First-principles data

Calculations on a Zr atom occupying an Yb lattice site (Zr_Yb) in trigonal YbPdTl (P31m) (sublattice concentration 1/9) with PET-OMat-S (machine-learned potential) yield an energy of substitution of 0.81 eV.
With HSE06, we obtain for a Cl atom occupying an O lattice site (Cl_O) in antiperovskite Ca3SnO (sublattice concentration 1/7) (remark: doubtful: it includes the strain energy of another functional's geometry) an energy of substitution of 4.09 eV.